First-principles data

When the (110) surface of YAgS2 in C2/m (11.5 Å film) is calculated with HISS+SOC (remark: doubtful: it includes the strain energy of another functional's geometry), the surface energy is 0.66 J/m².